First-principles data

Task: estimate the DFT-LDA result for the 8-formula-unit BaTiO3 perovskite supercell with 4 Sn substituted for Ti (monoclinic Cc, single special quasirandom structure at zero stress, pseudocubic axes a ≤ b ≤ c) (remark: the same calculation in r2SCAN+rVV10 missed its lab check; the cell is polar, so this may be a frozen ferroelectric's response).
Answer: proportion of the ionic dielectric response along b arising from the soft phonon 0.14 and soft-mode fraction of the ionic dielectric constant along c 0.14